Simulation summary

r2SCAN+rVV10 run on trigonal Ti2Sn2S3Te5 [P3m1] finished: density of states within about 0.4 eV of the Fermi energy = 0.535 states/eV per atom
DFT (PBEsol) run on tetragonal Al2CoRh4Cr [P4/mmm] finished: density of states within about 0.2 eV of the Fermi energy = 1.070 states/eV per atom, degree of spin polarisation around EF = -10.37 %, maximum atom-resolved spin moment = 2.383 Bohr magnetons, magnetocrystalline anisotropy energy (MAE, easy axis positive) = -0.074 meV atom⁻¹, MAE per unit volume (positive for easy-axis anisotropy) = -0.906 MJ/m³, mL (most magnetic element) = 0.008 Bohr magnetons
DFT (PBEsol) run on tetragonal SnCo2Fe [P4/mmm], ε_biax = +0.8% in the (001) plane finished: density of states within about 0.2 eV of the Fermi energy = 0.892 states/eV per atom, average band velocity magnitude at EF = 2.465 10⁵ m/s, degree of spin polarisation around EF = -55.05 %, maximum atom-resolved spin moment = 2.805 Bohr magnetons, E_strained − E_unstrained = 0.239 meV atom⁻¹, avg. in-plane stress (+ = tension) = 0.804 GPa
r2SCAN+D3(BJ) run on triclinic C6H2B2Cl2O4 [P-1] finished: computed minimum vertical band gap = 3.803 eV
r2SCAN meta-GGA run on trigonal Ga3In3P2As4 [P3m1], ε_biax = +2.4% in the (11-20) plane (remark: doubtful: the gap is so narrow that the bands may be crossed or inverted) finished: computed minimum vertical band gap = 0.040 eV
HSE06 hybrid DFT run on orthorhombic Cd4AsSe2I [Ama2] finished: computed band gap Eg = 0.7 eV
PBEsol+DMFT run on orthorhombic Pt3Cr [Pmmn] (remark: not the ground state) finished: largest screened d-shell local moment in the paramagnetic phase = 2.685 Bohr magnetons, max. instantaneous d moment = 3.202 Bohr magnetons
DFT (PBEsol) run on orthorhombic ReTiAs2 [Pmc2_1] finished: cell volume per atom = 16 A^3/atom
DFT (PBEsol) run on orthorhombic BAl3P2As2 [Cmm2] finished: computed band gap Eg = 0.6 eV
HSE06 hybrid DFT run on trigonal Al5InAs3P3 [P3m1], pressurized to 1.5 GPa finished: computed minimum vertical band gap = 2.103 eV
HSE06 hybrid DFT run on tetragonal ZnNiY2 [P4/mmm] finished: cell volume per atom = 21 A^3/atom
r2SCAN+D3(BJ) run on orthorhombic Sc4As3S [Cmmm] finished: ΔEf = -1.8 eV atom⁻¹
HSE06 hybrid DFT run on YC12 [Fm-3m] (remark: doubtful: it includes the strain energy of another functional's geometry) finished: ΔEf = 2.1 eV atom⁻¹
r2SCAN meta-GGA run on tetragonal PdNiRu2Si2 [P4/mmm] finished: cell volume per atom = 13 A^3/atom
HSE12s run on Mg8Pt4Pd2LiZn [P2/m] finished: density of states within about 0.4 eV of the Fermi energy = 0.288 states/eV per atom
DFT-LDA run on orthorhombic FeMnGe [Pmmn], pressurized to 6 GPa finished: density of states within about 0.2 eV of the Fermi energy = 0.710 states/eV per atom, degree of spin polarisation around EF = -30.79 %, maximum atom-resolved spin moment = 2.589 Bohr magnetons